Relaxed structures from a DFT study of an O vacancy near the interface of Al2O3 on 4H-SiC(0001)

They can include metastable forms and reference structures, such as a clean host or a free molecule. Learned potentials proposed many of the starting structures, and made any amorphous part.

A reaction's end (Al50C75H6O80Si75, charge +2), relaxed in r2SCAN:
286
Lattice="11.0974 0 0 -0.4268 11.0892 0 0.2194 0.2714 24.2736" pbc="T T T"
C 8.168 0.779 0.119
C 10.314 3.058 0.217
C 7.303 3.726 0.21
C 4.27 4.418 0.17
C 6.473 6.636 0.222
C 0.432 8.186 0.21
C 5.577 9.61 0.174
C 0.049 0.072 0.29
C 5.163 1.496 0.307
C 3.419 7.488 0.264
C 8.672 8.895 0.251
C 2.577 10.455 0.287
C 2.202 2.316 0.375
C 1.281 5.212 0.37
C 9.45 5.958 0.422
Si 6.474 0.246 0.798
Si 8.595 2.501 0.787
Si 5.596 3.249 0.834
Si 4.729 6.167 0.758
Si 6.883 8.38 0.781
Si 8.991 10.664 0.849
Si 0.448 1.821 0.881
Si 7.72 5.429 0.897
Si 1.696 6.991 0.862
Si 3.914 9.183 0.891
Si 0.863 9.878 0.883
Si 3.482 1.052 0.979
Si 2.627 4.034 0.999
Si 10.694 4.718 1.047
Si 9.905 7.677 0.983
C 6.461 0.275 2.72
C 8.593 2.501 2.722
C 5.594 3.247 2.744
C 4.727 6.203 2.701
C 6.9 8.417 2.705
C 9.016 10.646 2.75
C 3.465 1.037 2.823
C 0.484 1.783 2.777
C 2.611 4.003 2.846
C 7.725 5.449 2.784
C 1.744 6.943 2.771
C 9.875 7.684 2.837
C 3.883 9.18 2.768
C 0.907 9.904 2.774
C 10.711 4.718 2.879
Si 5.179 7.924 3.347
Si 1.749 0.537 3.412
Si 9.863 1.282 3.385
Si 6.885 2.007 3.354
Si 3.906 2.767 3.428
Si 8.99 4.214 3.423
Si 6.011 4.974 3.378
Si 3.041 5.737 3.41
Si 8.154 7.181 3.397
Si 2.18 8.668 3.401
Si 10.293 9.418 3.409
Si 7.31 10.14 3.365
Si 4.336 10.887 3.401
Si 0.903 3.489 3.455
Si 0.054 6.455 3.453
C 1.756 0.533 5.308
C 9.868 1.279 5.292
C 6.88 2.009 5.269
C 3.899 2.754 5.316
C 0.908 3.486 5.336
C 9.004 4.225 5.313
C 6.017 4.974 5.284
C 3.042 5.718 5.309
C 0.055 6.448 5.333
C 8.156 7.187 5.293
C 5.174 7.925 5.264
C 2.185 8.663 5.299
C 10.297 9.414 5.3
C 7.308 10.138 5.272
C 4.322 10.883 5.294
Si 6.457 0.282 5.893
Si 3.466 1.025 5.917
Si 0.478 1.761 5.932
Si 8.58 2.503 5.909
Si 5.611 3.248 5.908
Si 2.618 3.987 5.931
Si 10.717 4.72 5.938
Si 7.726 5.465 5.913
Si 4.749 6.208 5.915
Si 1.762 6.941 5.936
Si 9.864 7.686 5.918
Si 6.877 8.416 5.902
Si 3.895 9.154 5.907
Si 0.907 9.893 5.922
Si 9.013 10.639 5.902
C 6.45 0.277 7.789
C 3.467 1.022 7.815
C 0.483 1.756 7.831
C 8.579 2.505 7.806
C 5.615 3.251 7.808
C 2.619 3.977 7.827
C 10.721 4.718 7.83
C 7.739 5.469 7.805
C 4.752 6.205 7.816
C 1.763 6.93 7.827
C 9.867 7.687 7.803
C 6.876 8.411 7.799
C 3.89 9.152 7.812
C 0.912 9.881 7.816
C 9.014 10.636 7.794
Si 8.155 0.774 8.394
Si 5.181 1.521 8.403
Si 2.195 2.253 8.45
Si 10.286 2.987 8.432
Si 7.319 3.761 8.439
Si 4.327 4.479 8.431
Si 9.442 5.97 8.439
Si 3.467 7.427 8.448
Si 0.475 8.153 8.445
Si 8.58 8.91 8.424
Si 5.6 9.635 8.422
Si 2.611 10.388 8.443
Si 10.728 11.107 8.426
Si 1.337 5.205 8.45
Si 6.463 6.686 8.451
C 8.144 0.773 10.291
C 5.185 1.533 10.301
C 10.27 2.976 10.332
C 4.325 4.469 10.334
C 9.46 5.987 10.321
C 0.481 8.136 10.35
C 8.573 8.919 10.312
C 5.591 9.626 10.336
C 10.731 11.088 10.325
C 2.204 2.249 10.397
C 7.326 3.781 10.371
C 1.341 5.185 10.359
C 6.472 6.678 10.355
C 3.459 7.421 10.36
C 2.61 10.394 10.365
Si 6.441 0.266 10.841
Si 3.504 1.023 10.95
Si 0.463 1.736 10.888
Si 8.549 2.49 10.884
Si 5.622 3.264 10.889
Si 10.709 4.725 10.934
Si 3.887 9.141 10.94
Si 8.998 10.634 10.875
Si 2.627 3.986 10.955
Si 7.8 5.52 11.034
Si 4.764 6.199 10.952
Si 1.752 6.897 10.966
Si 9.855 7.709 10.967
Si 6.877 8.4 10.982
Si 0.905 9.844 10.958
H 6.337 0.268 12.385
H 0.406 1.67 12.38
H 4.726 6.164 12.447
O 10.649 4.712 12.525
O 9.011 10.772 12.527
O 8.396 2.38 12.568
O 5.604 3.216 12.578
O 2.776 4.008 12.647
O 1.804 6.838 12.643
O 9.715 7.911 12.631
O 6.899 8.302 12.591
O 3.816 9.238 12.59
O 0.861 9.625 12.61
O 3.742 1.081 12.651
O 8.047 5.654 12.689
Al 3.951 10.702 13.54
Al 9.744 1.182 13.556
Al 4.005 2.959 13.594
Al 8.097 7.46 13.568
Al 9.399 4.304 13.67
Al 1.822 8.397 13.738
Al 10.13 9.449 13.715
H 7.326 11.233 13.697
Al 6.88 2.623 13.751
Al 2.532 5.454 13.935
O 10.316 2.738 14.138
O 10.512 11.181 14.332
O 7.865 0.814 14.411
O 5.212 2.053 14.636
O 7.809 3.813 14.642
O 8.628 8.983 14.621
O 2.601 10.125 14.604
O 3.94 4.447 14.744
O 2.064 1.772 14.829
O 2.805 7.117 14.755
O 0.353 8.711 14.821
Al 1.075 11.163 14.922
O 1.258 4.617 14.986
O 5.096 10.469 15.023
Al 0.713 2.885 15.069
O 9.773 5.368 15.064
O 7.592 6.855 15.228
Al 7.936 5.202 15.789
Al 6.587 11.147 15.82
Al 0.135 5.555 16.03
Al 3.803 9.621 16.087
Al 4.739 1.479 16.244
Al 8.115 8.399 16.235
Al 4.453 4.469 16.44
Al 2.816 7.201 16.521
O 10.953 2.426 16.606
O 0.559 10.762 16.618
O 0.975 6.93 16.706
Al 0.331 8.641 16.664
O 6.433 1.432 16.828
O 6.259 4.422 16.751
O 4.518 8.039 16.821
O 2.291 8.937 16.843
O 7.306 10.016 16.905
O 3.482 11.176 16.947
O 4.073 2.842 17.153
O 9.66 8.471 17.166
O 8.914 5.108 17.329
O 3.259 5.58 17.284
Al 0.22 1.036 17.642
Al 6.86 2.989 17.727
O 0.359 4.72 17.657
O 7.263 7.446 17.705
Al 10.05 3.599 17.759
Al 1.91 10.504 17.842
O 8.541 2.665 18.109
Al 5.606 7.79 18.23
O 1.882 1.153 18.358
Al 1.884 5.207 18.445
Al 8.643 6.526 18.383
O 9.628 11.215 18.529
Al 3.304 2.17 18.611
O 0.561 9.105 18.598
Al 7.102 10.313 18.714
O 5.518 9.499 18.885
Al 9.883 9.123 19.015
O 10.7 2.54 19.159
O 2.392 3.597 19.224
O 2.681 10.038 19.324
Al 9.137 1.455 19.406
O 6.147 3.483 19.358
O 9.828 7.268 19.441
O 7.365 0.828 19.522
O 4.619 1.2 19.45
O 5.335 6.479 19.526
O 8.153 9.282 19.617
O 1.686 6.476 19.694
Al 4.292 10.477 19.696
O 8.121 5.534 19.761
Al 1.768 8.452 19.83
Al 6.461 5.146 19.961
Al 1.026 2.848 20.121
Al 5.9 2.071 20.472
O 3.384 8.179 20.586
Al 9.43 6.297 20.938
O 10.183 9.738 20.907
O 1.521 1.37 21.03
Al 4.398 6.924 21.092
O 9.617 1.197 21.192
O 0.644 4.195 21.163
Al 1.492 5.823 21.439
Al 8.514 9.188 21.419
O 4.506 10.356 21.449
Al 11.15 0.275 21.49
O 1.349 9.109 21.513
O 4.406 2.562 21.589
O 3.405 5.482 21.599
O 11.02 6.852 21.746
O 8.276 7.402 21.722
O 7.197 2.346 21.783
O 6.436 5.154 21.787
O 5.726 7.9 21.854
O 9.24 4.693 22.009
O 7.272 10.378 21.956
Al 2.973 1.439 22.136
Al 3.011 9.343 22.053
Al 8.261 0.957 22.385
Al 7.649 3.963 22.522
Al 5.758 9.617 22.486
Al 3.924 4.072 22.615
Al 6.874 6.794 22.573
Al 0.006 8.512 22.553
Al 10.83 4.194 22.733
O 2.74 10.957 23.036
O 0.387 0.363 23.138
O 3.498 8.014 23.101
O 9.382 9.156 23.105
O 2.593 2.819 23.172
O 1.222 5.239 23.213
H 5.357 1.758 23.487
H 9.72 6.277 23.608

A reaction's end (Al50C75H6O80Si75, charge +2), relaxed in r2SCAN:
286
Lattice="11.0974 0 0 -0.4268 11.0892 0 0.2194 0.2714 24.2736" pbc="T T T"
C 8.17 0.777 0.122
C 10.317 3.057 0.218
C 7.306 3.725 0.21
C 4.273 4.416 0.17
C 6.475 6.635 0.221
C 0.433 8.184 0.211
C 5.578 9.608 0.175
C 0.05 0.07 0.291
C 5.167 1.495 0.31
C 3.419 7.489 0.266
C 8.673 8.893 0.252
C 2.579 10.455 0.286
C 2.204 2.314 0.375
C 1.283 5.21 0.369
C 9.454 5.956 0.422
Si 6.478 0.244 0.796
Si 8.599 2.5 0.785
Si 5.601 3.248 0.832
Si 4.732 6.166 0.755
Si 6.886 8.379 0.777
Si 8.994 10.662 0.847
Si 0.452 1.819 0.879
Si 7.724 5.427 0.892
Si 1.698 6.989 0.86
Si 3.917 9.184 0.89
Si 0.867 9.876 0.881
Si 3.486 1.051 0.977
Si 2.632 4.032 0.996
Si 10.7 4.716 1.046
Si 9.908 7.675 0.982
C 6.471 0.275 2.721
C 8.603 2.5 2.723
C 5.604 3.247 2.745
C 4.736 6.202 2.7
C 6.91 8.417 2.704
C 3.475 1.037 2.824
C 0.495 1.782 2.777
C 2.62 4.002 2.846
C 7.734 5.449 2.781
C 1.754 6.942 2.771
C 9.885 7.682 2.837
C 3.892 9.18 2.769
C 0.917 9.903 2.773
C 9.027 10.645 2.75
C 10.722 4.718 2.879
Si 5.19 7.923 3.341
Si 1.76 0.536 3.41
Si 9.875 1.282 3.382
Si 6.896 2.007 3.351
Si 3.917 2.767 3.426
Si 9.001 4.214 3.419
Si 6.022 4.974 3.375
Si 3.051 5.736 3.408
Si 8.165 7.18 3.39
Si 2.189 8.666 3.398
Si 10.305 9.416 3.404
Si 7.321 10.14 3.36
Si 4.347 10.887 3.398
Si 0.915 3.489 3.455
Si 0.066 6.454 3.451
C 1.773 0.532 5.308
C 9.888 1.28 5.29
C 6.898 2.01 5.271
C 3.916 2.754 5.317
C 0.926 3.487 5.338
C 9.023 4.228 5.31
C 6.034 4.975 5.283
C 3.057 5.718 5.309
C 0.073 6.447 5.333
C 8.175 7.186 5.287
C 5.19 7.924 5.26
C 2.199 8.662 5.297
C 10.316 9.412 5.295
C 7.326 10.14 5.271
C 4.339 10.883 5.297
Si 6.476 0.284 5.883
Si 3.482 1.026 5.913
Si 0.497 1.762 5.934
Si 8.603 2.508 5.902
Si 5.628 3.252 5.902
Si 2.635 3.988 5.934
Si 10.736 4.72 5.939
Si 7.745 5.465 5.908
Si 4.764 6.207 5.913
Si 1.779 6.94 5.938
Si 9.884 7.685 5.913
Si 6.897 8.412 5.887
Si 3.908 9.15 5.896
Si 0.925 9.893 5.921
Si 9.037 10.639 5.891
C 6.479 0.279 7.803
C 3.488 1.022 7.815
C 0.51 1.758 7.834
C 8.61 2.515 7.799
C 5.639 3.257 7.807
C 2.643 3.979 7.832
C 10.745 4.719 7.832
C 7.763 5.47 7.799
C 4.772 6.205 7.814
C 1.783 6.93 7.832
C 9.891 7.687 7.798
C 6.905 8.406 7.781
C 3.904 9.148 7.802
C 0.935 9.882 7.816
C 9.05 10.634 7.781
Si 8.216 0.785 8.356
Si 5.191 1.539 8.378
Si 10.319 2.99 8.444
Si 7.347 3.766 8.439
Si 4.351 4.482 8.439
Si 9.467 5.972 8.44
Si 6.485 6.683 8.438
Si 8.61 8.911 8.414
Si 5.617 9.607 8.374
Si 2.632 10.386 8.444
Si -0.337 11.112 8.435
Si 2.221 2.257 8.459
Si 1.359 5.205 8.459
Si 3.485 7.424 8.453
Si 0.497 8.155 8.45
C 8.204 0.782 10.263
C 5.22 1.537 10.314
C 10.305 2.973 10.345
C 4.362 4.467 10.345
C 9.485 5.991 10.319
C 6.494 6.686 10.333
C 8.601 8.924 10.297
C 5.617 9.614 10.293
C 10.764 11.095 10.332
C 2.249 2.248 10.395
C 7.359 3.789 10.364
C 1.367 5.184 10.37
C 3.484 7.427 10.368
C 0.502 8.14 10.355
C 2.637 10.393 10.363
Si 6.496 0.259 10.477
Si 0.509 1.739 10.928
Si 8.581 2.504 10.903
Si 5.673 3.276 10.92
Si 10.726 4.726 10.947
Si 3.912 9.151 10.944
Si 9.039 10.631 10.89
Si 3.531 1.011 10.97
Si 2.659 3.985 10.963
Si 7.82 5.537 11.028
Si 4.794 6.205 10.955
Si 1.771 6.902 10.975
Si 9.874 7.712 10.975
Si 6.913 8.398 10.951
Si 0.928 9.847 10.973
H 0.526 1.686 12.405
H 4.775 6.176 12.447
O 8.373 2.369 12.549
O 10.635 4.726 12.536
O 9.013 10.753 12.524
O 5.663 3.199 12.598
O 1.793 6.843 12.649
O 9.705 7.928 12.629
O 6.888 8.345 12.561
O 3.916 9.276 12.578
O 0.888 9.639 12.621
O 3.798 1.057 12.652
O 2.813 4.016 12.654
O 8.019 5.72 12.667
H 6.306 10.394 12.714
H 6.175 11.149 12.695
Al 4.099 3.05 13.606
Al 8.061 7.457 13.565
Al 3.879 10.685 13.594
Al 9.498 1.122 13.709
Al 9.417 4.277 13.703
Al 10.035 9.474 13.724
Al 1.744 8.373 13.781
Al 6.945 2.556 13.86
Al 2.502 5.44 13.962
O 10.28 2.694 14.114
O 10.39 11.161 14.399
O 7.852 1.062 14.554
O 7.803 3.886 14.614
O 8.563 8.969 14.615
O 2.55 10.059 14.62
O 5.192 2.103 14.681
O 3.942 4.495 14.756
O 2.742 7.101 14.775
O 0.289 8.74 14.832
O 1.982 1.678 14.855
Al 0.974 11.089 14.929
O 1.238 4.566 14.989
Al 0.664 2.822 15.057
O 9.776 5.381 15.067
O 5.027 10.534 15.066
O 7.553 6.857 15.229
Al 7.927 5.219 15.79
Al 6.607 11.219 15.773
Al 0.129 5.524 16.042
Al 3.77 9.625 16.128
Al 8.062 8.413 16.237
Al 4.705 1.451 16.256
Al 4.435 4.46 16.46
Al 2.78 7.196 16.541
O 10.899 2.418 16.612
O 0.502 10.722 16.646
O 0.933 6.925 16.704
Al 0.283 8.634 16.684
O 6.236 4.413 16.766
O 4.486 8.033 16.824
O 6.366 1.412 16.898
O 2.256 8.922 16.874
O 7.266 10.036 16.879
O 3.412 11.173 16.98
O 4.021 2.834 17.146
O 9.613 8.467 17.176
O 8.902 5.119 17.331
O 3.23 5.575 17.296
Al 0.172 1.021 17.633
Al 6.822 2.972 17.733
O 0.344 4.703 17.67
O 7.231 7.451 17.707
Al 10.017 3.596 17.77
Al 1.859 10.493 17.866
O 8.506 2.671 18.125
Al 5.579 7.793 18.231
O 1.823 1.147 18.371
Al 8.625 6.542 18.378
Al 1.867 5.186 18.459
O 9.581 11.216 18.536
Al 3.265 2.15 18.6
O 0.524 9.097 18.616
Al 7.069 10.33 18.689
O 5.485 9.505 18.876
Al 9.844 9.135 19.02
O 10.661 2.547 19.177
O 2.374 3.582 19.234
O 2.644 10.036 19.348
Al 9.106 1.463 19.419
O 6.121 3.481 19.369
O 9.802 7.281 19.449
O 7.33 0.832 19.547
O 4.58 1.199 19.462
O 5.316 6.477 19.527
O 8.112 9.295 19.615
O 1.666 6.464 19.698
Al 4.261 10.48 19.692
O 8.103 5.542 19.759
Al 1.738 8.443 19.839
Al 6.445 5.142 19.956
Al 1.002 2.835 20.119
Al 5.889 2.058 20.467
O 3.356 8.166 20.593
Al 9.412 6.298 20.934
O 10.158 9.741 20.904
O 1.505 1.365 21.038
Al 4.384 6.919 21.087
O 9.602 1.195 21.203
O 0.636 4.186 21.169
Al 1.482 5.815 21.44
Al 8.493 9.191 21.413
O 4.491 10.346 21.445
Al 11.135 0.271 21.493
O 1.327 9.109 21.523
O 4.404 2.554 21.6
O 3.396 5.478 21.603
O 11.006 6.845 21.749
O 8.264 7.405 21.726
O 7.186 2.344 21.791
O 6.425 5.152 21.788
O 5.711 7.894 21.855
O 9.229 4.693 22.009
Al 2.995 9.341 22.049
O 7.258 10.376 21.969
Al 2.966 1.439 22.131
Al 8.247 0.956 22.388
Al 7.64 3.961 22.517
Al 5.742 9.613 22.483
Al 3.925 4.067 22.611
Al 6.862 6.791 22.569
Al -0.008 8.502 22.557
Al 10.821 4.193 22.731
O 2.736 10.958 23.038
O 0.383 0.359 23.141
O 3.493 8.022 23.107
O 9.377 9.153 23.107
O 2.591 2.818 23.174
O 1.215 5.239 23.215
H 5.359 1.758 23.489
H 9.726 6.275 23.608

A reaction's end (Al50C75H6O80Si75, charge +2), relaxed in r2SCAN:
286
Lattice="11.0974 0 0 -0.4268 11.0892 0 0.2194 0.2714 24.2736" pbc="T T T"
C 8.17 0.777 0.119
C 10.315 3.057 0.219
C 7.305 3.723 0.21
C 4.273 4.415 0.168
C 6.477 6.633 0.22
C 0.433 8.181 0.212
C 8.674 8.891 0.249
C 5.58 9.607 0.172
C 0.05 0.069 0.288
C 5.167 1.494 0.304
C 3.421 7.485 0.26
C 2.58 10.451 0.281
C 2.204 2.314 0.372
C 1.284 5.21 0.372
C 9.453 5.954 0.422
Si 6.477 0.243 0.796
Si 8.598 2.499 0.787
Si 5.599 3.247 0.833
Si 4.733 6.165 0.756
Si 6.886 8.377 0.779
Si 8.994 10.66 0.846
Si 0.45 1.818 0.877
Si 7.723 5.426 0.896
Si 1.7 6.989 0.862
Si 3.918 9.18 0.887
Si 0.866 9.874 0.879
Si 3.485 1.049 0.973
Si 2.631 4.032 0.997
Si 10.699 4.716 1.05
Si 9.907 7.674 0.984
C 6.467 0.274 2.717
C 8.598 2.5 2.72
C 5.6 3.247 2.743
C 4.734 6.202 2.699
C 6.906 8.415 2.704
C 9.022 10.644 2.745
C 3.472 1.036 2.818
C 0.491 1.782 2.772
C 2.618 4.003 2.844
C 7.73 5.448 2.784
C 1.752 6.943 2.769
C 9.881 7.682 2.837
C 3.89 9.177 2.764
C 0.914 9.901 2.769
C 10.718 4.719 2.88
Si 5.186 7.922 3.346
Si 1.756 0.535 3.404
Si 9.869 1.28 3.379
Si 6.891 2.006 3.352
Si 3.913 2.766 3.424
Si 8.996 4.213 3.422
Si 6.017 4.974 3.378
Si 3.049 5.737 3.409
Si 8.16 7.181 3.396
Si 2.188 8.667 3.399
Si 10.3 9.417 3.404
Si 7.316 10.138 3.361
Si 4.343 10.885 3.396
Si 0.912 3.489 3.451
Si 0.063 6.456 3.452
C 1.765 0.531 5.296
C 9.876 1.278 5.282
C 6.888 2.009 5.268
C 3.909 2.754 5.312
C 0.921 3.488 5.331
C 9.015 4.226 5.311
C 6.026 4.975 5.287
C 3.053 5.721 5.309
C 0.069 6.452 5.331
C 8.167 7.188 5.292
C 5.184 7.922 5.266
C 2.196 8.664 5.296
C 10.307 9.414 5.292
C 7.317 10.136 5.267
C 4.332 10.88 5.288
Si 6.467 0.279 5.886
Si 3.475 1.023 5.906
Si 0.488 1.76 5.917
Si 8.591 2.503 5.902
Si 5.619 3.25 5.905
Si 2.632 3.991 5.928
Si 10.732 4.724 5.931
Si 7.738 5.467 5.91
Si 4.758 6.207 5.923
Si 1.776 6.945 5.94
Si 9.877 7.688 5.914
Si 6.887 8.416 5.902
Si 3.906 9.152 5.906
Si 0.916 9.893 5.914
Si 9.023 10.638 5.894
C 6.464 0.272 7.78
C 3.477 1.022 7.8
C 0.496 1.757 7.806
C 8.595 2.505 7.799
C 5.626 3.252 7.811
C 2.637 3.985 7.824
C 10.741 4.725 7.819
C 7.754 5.472 7.801
C 4.762 6.203 7.834
C 1.782 6.938 7.835
C 9.882 7.69 7.798
C 6.887 8.412 7.801
C 3.904 9.152 7.81
C 0.922 9.883 7.805
C 9.027 10.635 7.783
Si 8.168 0.768 8.384
Si 5.193 1.512 8.383
Si 2.202 2.26 8.424
Si 10.312 2.993 8.409
Si 7.337 3.764 8.422
Si 4.34 4.476 8.449
Si 9.462 5.974 8.43
Si 0.489 8.161 8.445
Si 8.594 8.911 8.42
Si 5.61 9.634 8.429
Si 2.622 10.383 8.429
Si 10.741 11.113 8.413
Si 1.357 5.212 8.45
Si 6.477 6.687 8.453
Si 3.484 7.437 8.471
C 8.161 0.769 10.277
C 5.195 1.516 10.276
C 2.205 2.26 10.343
C 10.307 2.989 10.297
C 9.486 5.991 10.311
C 8.588 8.919 10.306
C 5.603 9.626 10.346
C 2.619 10.395 10.338
C 10.744 11.1 10.307
C 7.356 3.782 10.36
C 4.349 4.454 10.396
C 1.372 5.195 10.358
C 6.49 6.675 10.355
C 3.484 7.441 10.398
C 0.498 8.149 10.353
Si 8.603 2.486 10.823
Si 5.669 3.227 10.83
Si 6.46 0.259 10.853
Si 3.482 1.03 10.877
Si 0.482 1.744 10.88
Si 10.738 4.731 10.921
Si 0.917 9.866 10.949
Si 9.019 10.634 10.872
Si 2.624 3.967 10.98
Si 7.829 5.529 11.018
Si 4.788 6.206 10.982
Si 1.769 6.911 10.974
Si 9.872 7.716 10.966
Si 6.894 8.402 10.981
Si 3.898 9.181 10.996
H 6.341 0.28 12.387
H 0.468 1.71 12.366
O 8.511 2.385 12.482
O 10.696 4.727 12.515
H 4.764 6.163 12.478
O 9.059 10.741 12.515
O 3.639 1.135 12.557
O 5.793 2.896 12.604
O 9.734 7.917 12.629
O 6.906 8.281 12.584
O 3.787 9.376 12.644
O 0.879 9.689 12.608
H 5.178 2.132 12.699
O 2.65 3.944 12.682
O 8.089 5.656 12.669
O 1.809 6.867 12.652
Al 9.568 1.123 13.647
Al 9.415 4.402 13.644
Al 8.105 7.482 13.578
Al 7.237 2.547 13.725
Al 1.905 8.466 13.718
Al 10.096 9.488 13.68
Al 3.972 10.895 13.679
Al 3.295 2.659 13.918
Al 2.461 5.431 13.95
O 10.198 2.751 14.137
O 10.414 11.203 14.395
O 7.878 1.047 14.484
O 4.617 1.609 14.624
O 7.797 3.917 14.591
O 8.65 8.967 14.621
O 1.895 1.784 14.712
O 2.615 10.18 14.659
O 3.76 4.272 14.81
O 2.803 7.089 14.761
O 0.409 8.865 14.817
Al 0.98 11.023 14.904
O 1.164 4.59 14.995
O 9.748 5.463 15.042
Al 0.539 2.883 15.077
O 5.151 10.375 15.087
O 7.538 6.89 15.225
Al 6.647 11.183 15.717
Al 7.897 5.248 15.774
Al 0.083 5.567 16.05
Al 3.844 9.584 16.125
Al 8.1 8.432 16.234
Al 4.699 1.381 16.345
Al 4.386 4.417 16.46
Al 2.794 7.182 16.529
O 10.909 2.419 16.636
O 0.562 10.776 16.644
O 6.203 4.414 16.726
O 0.938 6.944 16.669
Al 0.327 8.656 16.667
O 6.406 1.472 16.764
O 4.499 7.979 16.847
O 2.289 8.916 16.86
O 7.326 10.061 16.88
O 3.508 11.085 17.073
O 4.04 2.794 17.193
O 9.655 8.484 17.161
O 8.887 5.114 17.305
O 3.207 5.551 17.294
Al 0.211 1.031 17.663
Al 6.832 2.99 17.701
O 0.316 4.734 17.676
O 7.258 7.459 17.707
Al 10.013 3.602 17.785
Al 1.905 10.481 17.874
O 8.51 2.672 18.121
Al 5.598 7.771 18.24
O 1.869 1.148 18.377
Al 8.632 6.532 18.377
Al 1.853 5.19 18.466
O 9.622 11.215 18.544
O 0.553 9.099 18.6
Al 3.281 2.163 18.668
Al 7.088 10.313 18.681
O 5.506 9.49 18.87
Al 9.87 9.132 19.01
O 10.673 2.545 19.175
O 2.362 3.593 19.248
O 6.132 3.477 19.349
Al 9.114 1.451 19.41
O 9.817 7.271 19.435
O 2.644 10.042 19.386
O 7.342 0.824 19.512
O 4.607 1.191 19.472
O 5.335 6.464 19.532
O 8.139 9.292 19.607
O 8.121 5.522 19.749
O 1.662 6.468 19.701
Al 4.278 10.464 19.688
Al 1.752 8.438 19.842
Al 6.46 5.131 19.961
Al 0.995 2.845 20.143
Al 5.903 2.06 20.464
O 3.377 8.158 20.578
Al 9.423 6.293 20.931
O 10.177 9.734 20.9
O 1.509 1.369 21.037
Al 4.395 6.913 21.096
O 9.606 1.19 21.194
O 0.626 4.198 21.174
Al 1.485 5.82 21.448
Al 8.507 9.187 21.408
O 4.507 10.336 21.442
Al 11.139 0.268 21.489
O 1.341 9.08 21.527
O 4.403 2.56 21.587
O 3.397 5.474 21.599
O 8.268 7.4 21.71
O 7.195 2.34 21.779
O 6.434 5.147 21.785
O 11.005 6.841 21.75
O 5.723 7.89 21.855
O 9.227 4.693 22.009
Al 3.009 9.335 22.042
O 7.269 10.374 21.957
Al 2.971 1.435 22.134
Al 8.255 0.951 22.389
Al 7.644 3.956 22.523
Al 5.755 9.609 22.483
Al 3.923 4.067 22.613
Al 6.874 6.788 22.57
Al -0.002 8.497 22.562
Al 10.817 4.205 22.741
O 2.74 10.951 23.029
O 0.384 0.354 23.136
O 3.499 8.009 23.097
O 9.379 9.146 23.102
O 2.593 2.817 23.17
O 1.218 5.242 23.217
H 5.362 1.757 23.484
H 9.721 6.276 23.608
